First-principles data

Calculations on aqueous [ZrCl(OH)2(H2O)3]⁺ (distorted octahedral, singlet) with B3LYP-D4/C-PCM with no outer waters yield a bond distance between Zr and Cl of 2.471 Å, a d_min(Zr–OH) of 1.945 Å, a d_max(Zr–OH) of 1.953 Å, a shortest zirconium–water bond length of 2.262 Å and a longest Zr–OH2 bond length of 2.295 Å.